the Co5Ni2(0 0 1) surface (space group C2/m, no. 12) (16.2 Å film) was studied in vdW-DF2, where its net magnetic moment μ equals 1.3 μB/atom.
The point defect Co_Ni (site 2 of 3) in MgHf2Ni9 (space group C2/m, no. 12) (1 in 27) was studied in MACE-MPA-0 (machine-learned potential), where its energy of substitution equals 0.2 eV.
Within PBEsol, the neutral point defect V_Mg (next to 1 Ir, 3 Mg and 12 Zn) in Mg3IrZn8 (space group Cm, no. 8) (36-atom cell) is found to have a DOS near EF (about ±0.4 eV) of 0.218 states/eV per atom.
Y3PdAg2 (space group P4/mmm) was studied in optB88-vdW (remark: doubtful: it includes the strain energy of another functional's geometry), where its E_f equals -0.6 eV per atom.
Within r2SCAN, the TiNiGa(10-10) surface (space group P-62m, no. 189) (5.8 Å film) is found to have a γ_surf of 2.4 J/m².
Within SevenNet-0 (machine-learned potential), the Y3Cu2Al(1 1 0) surface (space group P4/mmm, no. 123) (9.7 Å film) is found to have a γ_surf of 0.8 J/m².
The neutral point defect Ca_Pd (site 3 of 4) in Ca2Pd7GaP3 (space group I-4m2, no. 119) (26-atom cell, from the pure elements) was studied in HSE06 (remark: doubtful: it includes the strain energy of another functional's geometry), where its defect formation energy equals 0.8 eV.
The point defect Ca_K in CsK2ScP2O8 (space group P-3m1, no. 164) (1 in 4) was studied in r2SCAN, where its maximum spin magnetic moment on a single atom equals 0.433 Bohr magnetons.
The neutral point defect V_Hf in HfAuAg (space group P4/nmm, no. 129) (24-atom cell) was studied in r2SCAN, where its mean outward NN displacement Δr around the defect equals -0.075 angstrom and its maximum atomic displacement in the host lattice equals 0.209 angstrom.
Ru2B3 (space group P6_3/mmc, no. 194) was studied in vdW-DF2, where its DOS near EF (about ±0.4 eV) equals 0.248 states/eV per atom.
Within TM, the point defect Ca_Sn in 1T-SnSe2 (1 in 9) (remark: doubtful: it includes the strain energy of another functional's geometry) is found to have an energy of substitution of -0.5 eV.
Within PET-MAD-S 1.6 (machine-learned potential), the neutral point defect Sn_Ge (4-fold site) in ordered LaZn2Sn0.5Ge1.5 (space group P-4m2, no. 115) (30-atom cell, from the pure elements) is found to have a defect formation energy of 0.1 eV.
Fe5Ni3B4 (space group Amm2, no. 38) was studied in MACE-MPA-0 (machine-learned potential), where its Debye temperature ΘD from the average sound velocity equals 634.1 K.
the Cs2RuO2Cl4(1 0 0) surface (space group I4/mmm, no. 139) (7.2 Å film) was studied in r2SCAN, where its theoretical VBM–CBM gap equals 1.7 eV.
The neutral point defect V_Hf in Hf2TiNi4Ge4 (space group Immm, no. 71) (33-atom cell, from the pure elements) was studied in optB88-vdW (remark: doubtful: it includes the strain energy of another functional's geometry), where its defect formation energy equals 3.3 eV.
Within r2SCAN, the Ti2TaGe(1 1 0) surface (space group P4/mmm, no. 123) (9.4 Å film) is found to have an electron work function of 4.5 eV.
The point defect Ni_Pt in RuPtAl2 (space group P4/mmm, no. 123) (1 in 8) was studied in PBEsol, where its DOS near EF (about ±0.4 eV) equals 0.205 states/eV per atom.
The neutral point defect H_i in NbTi5O12 (space group C2/m, no. 12) (36-atom cell) was studied in PBEsol, where its DOS near EF (about ±0.4 eV) equals 0.477 states/eV per atom.
TaNbMoP3 (space group Amm2, no. 38) was studied in PBEsol, where its DOS near EF (about ±0.2 eV) equals 0.316 states/eV per atom, its polycrystalline shear modulus in the Voigt-Reuss-Hill approximation equals 136.9 GPa, its E_Hill equals 339.4 GPa, its Voigt-Reuss-Hill Poisson ratio ν_VRH equals 0.239, its longitudinal sound velocity vl (polycrystalline) equals 6.850 km/s and its aggregate shear-wave velocity VS equals 4.012 km/s.
fergusonite LuNbO4 was studied in HSE06, where its theoretical widest band gap in the vicinity of the Fermi level equals 5.306 eV and its theoretical E_LUMO − E_HOMO equals 5.306 eV.
Within r2SCAN+rVV10, the point defect F_O in NiC4N2H8O4 (space group C2/m, no. 12) (1 in 8) is found to have an energy of substitution of 1.2 eV.
Mo2PtC (space group P-3m1, no. 164) was studied in LDA, where its DOS near EF (about ±0.2 eV) equals 0.748 states/eV per atom and its Fermi velocity averaged over the Fermi surface equals 4.220 10⁵ m/s.
The neutral point defect H_i in In7P3As4 (space group Imm2, no. 44) (28-atom cell, from the pure elements) was studied in HSE06 (remark: doubtful: it includes the strain energy of another functional's geometry), where its defect formation energy equals 1.8 eV.
CaPd2In7 (space group I4/mmm, no. 139) was studied in r2SCAN+D3(BJ), where its DOS near EF (about ±0.4 eV) equals 0.338 states/eV per atom.
The neutral point defect V_Si in BaMg4Ge2Si (space group P4/mmm, no. 123) (32-atom cell) was studied in MGGAC, where its DOS near EF (about ±0.4 eV) equals 0.180 states/eV per atom.
Within LDA, an isolated sheet of HfNb2Te6 (space group C2/m, no. 12) (1 layer) (remark: doubtful: it includes the strain energy of another functional's geometry) is found to have an E_f of -0.5 eV per atom.
the Y2Pt6Al(0 0 1) surface (space group C2/m, no. 12) (18.0 Å film) was studied in r2SCAN, where its γ_surf equals 0.9 J/m².
the NaCuF3(0 0 1) surface (space group Pnma, no. 62) (10.7 Å film) was studied in r2SCAN (remark: doubtful: two programs disagree under PBEsol), where its maximum spin magnetic moment on a single atom equals 0.782 Bohr magnetons.
Within vdW-DF, Pt substituting for Ir in MgMoIr2 (space group P4/mmm) (1 in 16) (remark: doubtful: it includes the strain energy of another functional's geometry) is found to have an energy of substitution of -0.4 eV.
The neutral point defect V_Pt in BaRhPt2Ga4 (space group R-3m, no. 166) (32-atom cell, from the pure elements) was studied in r2SCAN+SOC (remark: doubtful: it includes the strain energy of another functional's geometry), where its defect formation energy equals 2.0 eV.
Within PET-OMAD-S (machine-learned potential), Ca2AuGa (space group Amm2, no. 38) is found to have a bulk modulus B0 of 42 GPa.
The point defect Ga_Pb (site 1 of 5) in Pb5Sn2S5Se2 (space group Cm, no. 8) (1 in 15) was studied in r2SCAN, where its energy of substitution equals 1.1 eV.